At the r²SCAN level, Ag(H) Σ11 (113)/[1-10] symmetric tilt grain boundary, fcc Ag host with H at the boundary (most favorable segregation site, 1 solute per 0.70 nm²) shows a r$_{min}$(H–Ag) measured from the solute of 1.99 angstrom, a Bader charge of the hydrogen solute of -0.21 e and a V$_{Vor}$(H solute) of 10.5 Å3.